r2SCAN gives BaCa2O9Si3 in No. 2 (at T = 600 K) a lattice thermal conductivity along the a axis of 1.7 W/mK, a lattice thermal conductivity κl in the b direction of 1.4 W/mK and a c-axis phonon thermal conductivity kph of 1.4 W/mK.
r2SCAN+rVV10 predicts that HgMgSe2 in No. 31 has a specific heat cv at 298 K of 0.246 J g⁻¹ K⁻¹.